Calculated properties

Formula & Symmetry & Theory & Remark & E_form [eV per atom] \\
\hline
trigonal CoNiPdSi₆ & P3m1 & LDA & doubtful: it includes the strain energy of another functional's geometry & -0.46 \\
tetragonal B₂Hf₃ & P4/mbm & PBEsol & - & -0.49 \\
orthorhombic Se₅Sr₂Tl₂ & Ima2 & AM05 & doubtful: it includes the strain energy of another functional's geometry & -0.99 \\
tetragonal AlRu₂Ti₃ & P4/mmm & vdW-DF-cx & doubtful: it includes the strain energy of another functional's geometry & -0.60 \\